First-principles data

Q: What does r²SCAN give for the (001) surface of orthorhombic NbNi₄ (Imma) (18.3 Å thin film)?
A: The specific surface energy is 2.5 J/m^2.